{"formula": "perovskite cesium calcium fluoride", "xc": "GGA-PBE", "theoretical smallest direct gap [eV]": 6.983}